Simulation summary

## Zn6ZrScSrNa(0001) surface (R3m)
r²SCAN+rVV10 results
E_surf: 0.26 J/m^2

## ordered TiGe0.25Si1.75(112) surface (I2_12_12_1)
r2SCAN results
E_surf: 1.76 J/m^2

## BeNa2SiSe4(011) surface (C2)
r2SCAN results
remark: perhaps lowered by a distortion
E_surf: 0.39 J/m^2

## OsRe3Ta3Lu(32-51) surface (R-3m)
r2SCAN results
E_surf: 3.18 J/m^2